First-principles data

trigonal NaGaP₂Se₆ (No. 163) by r2SCAN+rVV10 => ab-plane effective electron mass 0.26 mₑ, electron effective mass along [001] 0.34 mₑ
RbNbTeO6 (Imma) by r²SCAN => electron effective mass along [001] 0.65 mₑ, electron effective mass along a 0.98 mₑ, electron effective mass along [010] 2.1 mₑ
ZrSe3 (Cmcm) by r2SCAN+rVV10 => electron effective mass along a 0.14 mₑ, electron effective mass along [010] 2.0 mₑ, electron effective mass along [001] 4.0 mₑ
C13H21NO3 (P21) by r2SCAN+rVV10 => electron effective mass along a 6.7 mₑ